Within r²SCAN, neutral Ni(i) in NiIrRa2O6 in Fm-3m (30-site supercell) is found to have a net spin magnetic moment per cell of 13 μB and a maximum local spin moment of 1.735 μB.